At the HSE06 on r2SCAN geometries level, an H atom (of a hydroxyl; nearest O at 0.974 and 2.02 Å; its O has Ga at 1.88 Å (which has 4 O), Zn at 2.09 Å (4 O), Zn at 2.39 Å (4 O)) at interstitial H (charge +1; as a hydroxyl; nearest metals Zn at 2.6 Å, Ga at 2.6 Å, Zn at 2.7 Å, In at 2.8 Å and In at 3.2 Å) in a-InGaZnO4 obtained at a quenching rate of 3 K ps⁻¹ (remark: such values missed their lab check, which had only other elements; a learned potential made the glass; includes a lasting rearrangement of the glass) shows a quadrupolar coupling C_Q(²H) of 0.271 MHz and an asymmetry ηQ of the quadrupole coupling tensor of 0.02.